Simulation summary

formula, space group, system, functional, remark, result, measured
BaCo2Sn2, I4/mmm, -, HSE06, doubtful: the cell isn't fully relaxed, density of states within about 0.2 eV of the Fermi level 0.475 states/eV per atom; spin polarisation near the Fermi level -30.65 %; largest spin moment on one atom 2.372 μB, -
tetragonal Bi2Ba5OS, No. 123, -, PBEsol, -, formation energy -1.58 eV/atom, -
cubic Rh6IrSc, No. 225, -, PBEsol, -, density of states within about 0.2 eV of the Fermi level 0.888 states/eV per atom; shear modulus (Hill average) 157.2 GPa; Young's modulus (Hill average) 394.6 GPa; elastic constant C11 416.0 GPa; elastic constant C12 194.1 GPa; elastic constant C44 198.6 GPa, -
orthorhombic SnCGeSi5, No. 25, -, PET-MAD-S 1.6 (machine-learned potential), -, lowest optical phonon at the zone centre (negative if imaginary) 81.81 cm⁻¹, -
tetragonal SnHg2GeAs4, No. 82, -, LDA, -, formation energy 0.01 eV/atom, -
trigonal Hf2SiS6, No. 162, -, r²SCAN+rVV10, -, electron effective mass 0.41 m_e, -
4H-carborundum, No. 186, "(10-10) biaxial strain, ε = +0.5%", PBEsol, -, theoretical band gap 2.03 eV, "unstrained SiC (4H, P63mc): band gap = 3.3 eV"
MgZrCd, P4/nmm, -, PET-OMat-S (machine-learned potential), -, shear modulus (Hill average) 26.21 GPa; Young's modulus (Hill average) 68.35 GPa; elastic constant C11 101.8 GPa; elastic constant C12 24.97 GPa; elastic constant C13 52.38 GPa; elastic constant C33 63.04 GPa, -
tetragonal AuY2LiO2Te2, No. 115, -, HISS, -, theoretical smallest direct gap 2.373 eV, -
tetragonal CuIr2Mo, No. 139, -, MACE-MPA-0 (machine-learned potential), -, lowest optical phonon at the zone centre (negative if imaginary) 105.8 cm⁻¹, -
Cu2In, C2/c, -, PET-OMat-S (machine-learned potential), -, formation energy 0.06 eV/atom, "Cu2In (η, P63/mmc): formation enthalpy = -24 kJ/mol"
trigonal Cd3Mg3S4Te2, No. 156, -, r2SCAN, -, formation energy -1.02 eV/atom, -
tetragonal Zn2PtBaGe, No. 107, -, r2SCAN, -, "density of states within about 0.2 eV of the Fermi level 0.382 states/eV per atom; Drude plasma energy (mean over directions) 4.367 eV; Drude plasma energy (in the basal plane) 4.036 eV; Drude plasma energy (along c) 4.963 eV; resistivity times mean free path, ρλ (mean over directions) 18.60 10⁻¹⁶ Ω m²; resistivity times mean free path, ρλ (in the basal plane) 18.65 10⁻¹⁶ Ω m²", -
orthorhombic Ba2SiS4 (barium orthothiosilicate), No. 40, -, PET-OMAD-S (machine-learned potential), -, volume 27.5 Å³/atom, -
cubic Zn2AgLi, No. 225, -, r2SCAN, -, resistivity at 300 K 7.4 μΩ cm, -
trigonal AlGa2N2As, No. 156, at 4 GPa, r2SCAN, without LO-TO splitting, highest zone-center phonon 728 cm-1, -
orthorhombic ZnBeTe2, No. 26, -, LDA (VWN), -, theoretical band gap 1.57 eV, -
monoclinic InAl3P4, No. 8, -, B3LYP, -, theoretical band gap 2.98 eV, -
PtAuSn4, P4/mmm, -, r²SCAN+SOC, -, volume 23.9 Å³/atom, -
trigonal TaZrSeTe3, No. 156, "(0001) biaxial strain, ε = -0.5%", HISS+SOC, -, density of states within about 0.2 eV of the Fermi level 0.393 states/eV per atom, -
Ti3Ni3GeSi2, P-62m, -, optB86b-vdW, -, formation energy -0.75 eV/atom, -
monoclinic PtTaSe3Te, No. 8, -, HSE06+D3(BJ), -, theoretical band gap 0.00 eV, -
rhombohedral CuMn2Y, No. 160, with the lattice vectors of YMn2Zn, PBEsol, doubtful, magnetic moment 0.03 μB/atom, -
tetragonal scheelite bismuth vanadium tetraoxide, -, -, PBEsol, -, formation energy -2.02 eV/atom, -